Relaxed structures from a DFT study of the etch step (*Ge)GeCl3 + HF(g) → *GeH + GeCl3F(g) (HF breaking the last Ge-Ge back bond) on Ge(111), with one H on each top Ge atom

They can include metastable forms, forms that only their symmetry keeps from distorting, and reference structures, such as a clean host or a free molecule. Many lattices were held, and may come from another functional. Learned potentials proposed many of the starting structures, and made any amorphous part.

A slab (3 Cl, 1 F, 55 Ge and 18 H atoms), relaxed in r2SCAN+rVV10 with the first 27 atoms held:
77
Lattice="11.9997 0 0 -5.9999 10.3921 0 0 0 27.5" pbc="T T F"
H 0 0 6
H 4 0 6
H 8 0 6
H -2 3.464 6
H 2 3.464 6
H 6 3.464 6
H -4 6.928 6
H 0 6.928 6
H 4 6.928 6
Ge 0 0 7.541
Ge 4 0 7.541
Ge 8 0 7.541
Ge -2 3.464 7.541
Ge 2 3.464 7.541
Ge 6 3.464 7.541
Ge -4 6.928 7.541
Ge 0 6.928 7.541
Ge 4 6.928 7.541
Ge 0 2.309 8.358
Ge 4 2.309 8.358
Ge 8 2.309 8.358
Ge -2 5.773 8.358
Ge 2 5.773 8.358
Ge 6 5.773 8.358
Ge -4 9.237 8.358
Ge 0 9.237 8.358
Ge 4 9.237 8.358
Ge 0.002 2.314 10.795
Ge 4.004 2.308 10.789
Ge 8 2.311 10.789
Ge -1.996 5.772 10.796
Ge 1.999 5.77 10.803
Ge 6.007 5.777 10.803
Ge -3.994 9.241 10.792
Ge 0 9.235 10.79
Ge 4.006 9.238 10.802
Ge 2.005 1.157 11.604
Ge 6.003 1.151 11.6
Ge 10 1.159 11.605
Ge 0.002 4.618 11.635
Ge 4.006 4.616 11.615
Ge 8.006 4.617 11.617
Ge -1.997 8.082 11.607
Ge 2.004 8.082 11.616
Ge 6.011 8.087 11.632
Ge 5.996 1.142 14.034
Ge 2.013 1.155 14.04
Ge 10.001 1.162 14.042
Ge -1.998 8.087 14.043
Ge 0.006 4.619 14.083
Ge 4.015 4.573 14.067
Ge 8.008 4.618 14.059
Ge 1.975 8.099 14.07
Ge 6.054 8.109 14.092
Ge 4.016 6.926 14.742
Ge 0.006 0.04 14.843
Ge 8.004 0.018 14.845
Ge 6.028 3.434 14.846
Ge -1.997 10.388 14.848
Ge 2.001 3.448 14.86
Ge -1.997 3.461 14.855
Ge -3.964 6.913 14.871
Ge -0.014 6.929 14.859
H 7.984 0.029 16.391
H 0.011 0.131 16.38
H 2.023 3.406 16.404
H 6.025 3.374 16.387
H 9.996 3.445 16.403
H -3.913 6.902 16.409
H -0.046 6.963 16.402
H -1.989 10.39 16.394
Ge 4.036 6.872 17.188
F -4.63 8.926 17.834
Cl 5.706 5.8 18.037
H 6.46 8.884 18.036
Cl 2.268 6.024 18.085
Cl 4.213 8.864 18.101

A slab (3 Cl, 1 F, 55 Ge and 18 H atoms), relaxed in r2SCAN+rVV10 with the first 27 atoms held:
77
Lattice="11.9997 0 0 -5.9999 10.3921 0 0 0 27.5" pbc="T T F"
H 0 0 6
H 4 0 6
H 8 0 6
H -2 3.464 6
H 2 3.464 6
H 6 3.464 6
H -4 6.928 6
H 0 6.928 6
H 4 6.928 6
Ge 0 0 7.541
Ge 4 0 7.541
Ge 8 0 7.541
Ge -2 3.464 7.541
Ge 2 3.464 7.541
Ge 6 3.464 7.541
Ge -4 6.928 7.541
Ge 0 6.928 7.541
Ge 4 6.928 7.541
Ge 0 2.309 8.358
Ge 4 2.309 8.358
Ge 8 2.309 8.358
Ge -2 5.773 8.358
Ge 2 5.773 8.358
Ge 6 5.773 8.358
Ge -4 9.237 8.358
Ge 0 9.237 8.358
Ge 4 9.237 8.358
Ge -0.003 2.31 10.794
Ge 4.002 2.311 10.79
Ge 8.002 2.31 10.793
Ge -1.999 5.773 10.794
Ge 1.996 5.779 10.798
Ge 6.001 5.776 10.795
Ge -4.002 9.24 10.793
Ge 0.002 9.238 10.797
Ge 3.995 9.239 10.8
Ge 2.003 1.159 11.603
Ge 6.002 1.157 11.609
Ge 10 1.155 11.62
Ge 0 4.617 11.615
Ge 3.999 4.62 11.603
Ge 8.002 4.619 11.611
Ge -2.001 8.084 11.605
Ge 2 8.084 11.636
Ge 5.999 8.085 11.616
Ge 2.006 1.158 14.041
Ge 6.003 1.154 14.049
Ge 4.002 4.619 14.044
Ge -2.004 8.09 14.045
Ge 10.002 1.153 14.066
Ge -0.003 4.615 14.057
Ge 8.003 4.619 14.054
Ge 1.998 8.084 14.09
Ge 6.002 8.092 14.062
Ge 0.016 0.011 14.844
Ge 4.004 0.004 14.836
Ge 2.005 3.465 14.834
Ge 6.003 3.464 14.831
Ge -3.998 6.929 14.838
Ge -0.015 6.923 14.837
Ge 4.009 6.921 14.833
Ge 7.999 0.007 14.859
Ge 10 3.461 14.85
H 0.067 0.039 16.387
H 4.006 -0.001 16.387
H 7.977 0.037 16.407
H -1.999 3.464 16.401
H 2.015 3.455 16.385
H 6.001 3.462 16.382
H -3.985 6.928 16.389
H -0.059 6.907 16.385
H 4.027 6.866 16.374
F 4.232 9.313 17.706
Cl 1.742 7.666 18.511
Ge 3.652 8.381 19.027
Cl 5.023 6.815 19.346
Cl 3.565 9.674 20.687

A slab (3 Cl, 1 F, 55 Ge and 18 H atoms), relaxed in r2SCAN+rVV10 with the first 27 atoms held:
77
Lattice="11.9997 0 0 -5.9999 10.3921 0 0 0 27.5" pbc="T T F"
H 0 0 6
H 4 0 6
H 8 0 6
H -2 3.464 6
H 2 3.464 6
H 6 3.464 6
H -4 6.928 6
H 0 6.928 6
H 4 6.928 6
Ge 0 0 7.541
Ge 4 0 7.541
Ge 8 0 7.541
Ge -2 3.464 7.541
Ge 2 3.464 7.541
Ge 6 3.464 7.541
Ge -4 6.928 7.541
Ge 0 6.928 7.541
Ge 4 6.928 7.541
Ge 0 2.309 8.358
Ge 4 2.309 8.358
Ge 8 2.309 8.358
Ge -2 5.773 8.358
Ge 2 5.773 8.358
Ge 6 5.773 8.358
Ge -4 9.237 8.358
Ge 0 9.237 8.358
Ge 4 9.237 8.358
Ge 0 2.308 10.789
Ge 4.002 2.31 10.79
Ge 8.001 2.307 10.795
Ge -2 5.771 10.793
Ge 1.999 5.779 10.801
Ge 6.006 5.771 10.8
Ge -3.998 9.242 10.79
Ge -0.001 9.237 10.792
Ge 3.997 9.236 10.802
Ge 2.005 1.158 11.601
Ge 6 1.152 11.604
Ge 10.004 1.154 11.616
Ge 0.002 4.614 11.606
Ge 4.003 4.619 11.616
Ge 8.005 4.614 11.622
Ge -2.001 8.083 11.601
Ge 1.997 8.085 11.636
Ge 6.005 8.083 11.614
Ge 6.002 1.147 14.039
Ge 2.021 1.155 14.035
Ge 0.003 4.612 14.043
Ge -2 8.089 14.036
Ge 10.006 1.151 14.056
Ge 4.01 4.577 14.07
Ge 8.009 4.614 14.067
Ge 1.958 8.107 14.094
Ge 6.043 8.106 14.066
Ge 4.006 6.93 14.738
Ge 0.024 0.026 14.844
Ge -1.988 3.457 14.846
Ge -0.032 6.908 14.844
Ge -1.989 10.389 14.845
Ge 8.003 0.028 14.868
Ge 6.024 3.44 14.854
Ge 1.992 3.452 14.851
Ge -3.974 6.922 14.854
H 0.077 0.05 16.386
H 7.99 0.074 16.406
H 1.995 3.422 16.397
H 6.021 3.389 16.397
H -1.975 3.46 16.395
H -3.946 6.946 16.399
H -0.116 6.868 16.38
H -1.992 10.387 16.39
Ge 4.039 6.971 17.183
F 0.579 8.848 17.862
Cl 4.147 8.951 18.036
Cl 5.635 5.844 18.098
Cl 2.215 6.148 18.09
H 1.074 8.081 18.059

A slab (3 Cl, 1 F, 55 Ge and 18 H atoms), relaxed in r2SCAN+rVV10 with the first 27 atoms held:
77
Lattice="11.9997 0 0 -5.9999 10.3921 0 0 0 27.5" pbc="T T F"
H 0 0 6
H 4 0 6
H 8 0 6
H -2 3.464 6
H 2 3.464 6
H 6 3.464 6
H -4 6.928 6
H 0 6.928 6
H 4 6.928 6
Ge 0 0 7.541
Ge 4 0 7.541
Ge 8 0 7.541
Ge -2 3.464 7.541
Ge 2 3.464 7.541
Ge 6 3.464 7.541
Ge -4 6.928 7.541
Ge 0 6.928 7.541
Ge 4 6.928 7.541
Ge 0 2.309 8.358
Ge 4 2.309 8.358
Ge 8 2.309 8.358
Ge -2 5.773 8.358
Ge 2 5.773 8.358
Ge 6 5.773 8.358
Ge -4 9.237 8.358
Ge 0 9.237 8.358
Ge 4 9.237 8.358
Ge 0 2.317 10.794
Ge 4.001 2.311 10.792
Ge 8 2.309 10.791
Ge -1.994 5.77 10.792
Ge 1.998 5.775 10.802
Ge 6.004 5.776 10.799
Ge -4.002 9.242 10.79
Ge 0.001 9.237 10.792
Ge 4.003 9.239 10.8
Ge 2.001 1.158 11.601
Ge 6.002 1.153 11.604
Ge 10.002 1.157 11.611
Ge 0.002 4.619 11.633
Ge 4.003 4.62 11.618
Ge 8.006 4.618 11.605
Ge -2.002 8.083 11.593
Ge 2.004 8.084 11.622
Ge 6.003 8.083 11.625
Ge 6.005 1.146 14.042
Ge 2.006 1.156 14.035
Ge 8.013 4.615 14.043
Ge -2.003 8.087 14.026
Ge 10.002 1.157 14.05
Ge 0.004 4.611 14.081
Ge 4.006 4.569 14.071
Ge 1.966 8.093 14.075
Ge 6.034 8.099 14.08
Ge 0.008 0.023 14.848
Ge 6.033 3.445 14.842
Ge -3.974 6.914 14.849
Ge -0.031 6.923 14.844
Ge 4.002 6.916 14.759
Ge -1.998 10.39 14.826
Ge 8.008 0.01 14.854
Ge 1.996 3.443 14.866
Ge -1.998 3.46 14.856
H 8.003 0.027 16.401
H 0.026 0.06 16.392
H 2.011 3.397 16.406
H 6.068 3.413 16.386
H 9.989 3.456 16.403
H -3.946 6.906 16.394
H -0.098 6.977 16.381
H -1.998 10.381 16.374
Ge 4.022 6.876 17.225
F 0.55 4.979 17.93
Cl 4.164 4.907 18.095
H 1.049 5.746 18.118
Cl 2.19 7.676 18.137
Cl 5.596 8.03 18.141

A slab (3 Cl, 1 F, 55 Ge and 18 H atoms), relaxed in r2SCAN+rVV10 with the first 27 atoms held:
77
Lattice="11.9997 0 0 -5.9999 10.3921 0 0 0 27.5" pbc="T T F"
H 0 0 6
H 4 0 6
H 8 0 6
H -2 3.464 6
H 2 3.464 6
H 6 3.464 6
H -4 6.928 6
H 0 6.928 6
H 4 6.928 6
Ge 0 0 7.541
Ge 4 0 7.541
Ge 8 0 7.541
Ge -2 3.464 7.541
Ge 2 3.464 7.541
Ge 6 3.464 7.541
Ge -4 6.928 7.541
Ge 0 6.928 7.541
Ge 4 6.928 7.541
Ge 0 2.309 8.358
Ge 4 2.309 8.358
Ge 8 2.309 8.358
Ge -2 5.773 8.358
Ge 2 5.773 8.358
Ge 6 5.773 8.358
Ge -4 9.237 8.358
Ge 0 9.237 8.358
Ge 4 9.237 8.358
Ge -0.003 2.312 10.796
Ge 3.998 2.31 10.789
Ge 8.002 2.305 10.792
Ge -1.996 5.77 10.795
Ge 1.997 5.772 10.801
Ge 6.006 5.772 10.801
Ge -3.997 9.238 10.79
Ge 0 9.238 10.788
Ge 4.007 9.238 10.802
Ge 2 1.155 11.601
Ge 5.998 1.155 11.596
Ge 10 1.154 11.625
Ge 0.002 4.617 11.632
Ge 4.002 4.618 11.616
Ge 8.006 4.611 11.611
Ge -1.996 8.082 11.6
Ge 2.002 8.084 11.611
Ge 6.01 8.081 11.626
Ge 2.001 1.146 14.035
Ge 5.984 1.15 14.031
Ge 8.007 4.61 14.049
Ge -1.993 8.086 14.036
Ge 10 1.153 14.068
Ge 0.004 4.615 14.08
Ge 4.002 4.576 14.07
Ge 1.967 8.107 14.063
Ge 6.051 8.103 14.084
Ge 4.007 6.93 14.738
Ge 7.984 0.025 14.846
Ge 6.019 3.446 14.848
Ge -3.959 6.907 14.846
Ge -2.006 10.387 14.838
Ge 0.007 0.022 14.863
Ge 1.994 3.437 14.858
Ge -1.999 3.46 14.854
Ge -0.012 6.926 14.859
H 7.93 0.042 16.388
H 0.041 0.058 16.402
H 2.006 3.38 16.401
H 6.02 3.412 16.394
H 9.992 3.461 16.403
H -3.877 6.879 16.382
H -0.034 6.96 16.403
H -2 10.386 16.384
Ge 3.984 6.97 17.183
F -4.551 8.837 17.951
Cl 3.894 8.95 18.037
Cl 2.369 5.867 18.092
Cl 5.799 6.125 18.088
H 6.934 8.077 18.122
